{"formula": "tetragonal Dy2O2Te", "sg": "I4/mmm", "xc": "PBE", "enthalpy of formation [eV atom⁻¹]": -2.96}
{"formula": "orthorhombic BNNbTa", "sg": "Cmcm", "xc": "PBE", "enthalpy of formation [eV atom⁻¹]": -0.94}